| crystal | case | theory | remark | alloy formation energy referenced to the corresponding SbGaSe$_2$Te and SbInSe$_2$Te sheets [meV/atom] |
|---|---|---|---|---|
| Sb$_3$In$_2$GaSe$_6$Te$_3$ | atomically thin sheet | GGA-PBEsol | doubtful: the cell and its end members may not have kept one structure | -1.290 |